{"formula": "AlGaMg3O6", "sg": "#160", "case": "uniaxially strained by +1% along [0001]", "xc": "GGA-PBE", "computed band-gap energy [eV]": 2.9}
{"formula": "AlSc2YN4", "sg": "#10", "xc": "r2SCAN+rVV10", "computed band-gap energy [eV]": 0.7}
{"formula": "ZrFe6Si6", "sg": "Cmmm", "case": "+2.25% uniaxial strain along [1-100]", "xc": "GGA-PBE", "remark": "doubtful", "computed band-gap energy [eV]": 0.0}
{"formula": "Al2GaSbAs2", "sg": "#156", "xc": "RPBE", "computed band-gap energy [eV]": 0.0}